Simulation summary

Formula & System & Method & Remark & Spin-up minus spin-down s-electron count in the atomic PAW sphere [electrons] & p component of the local spin magnetization in the PAW sphere [electrons] \\
\hline
amorphous InGaZnO$_4$ with a low mass density of 5.24 g cm⁻³ & O atom (neighbours Ga at 2.01 Å (which has 5 O), Zn at 2.07 Å (5 O), In at 2.16 Å (4 O), In at 2.35 Å (6 O); 2.1 Å from the defect) at an O vacancy (charge +1; the missing O was bonded to 2 In and 1 Ga; nearest metals In at 1.9 Å, In at 2.0 Å, Ga at 2.1 Å, Ga at 2.9 Å and In at 3.5 Å) & HSE06 on r²SCAN geometries & a learned potential made the glass; this form is never the stable one in HSE06 & 0.011 & 0.084 \\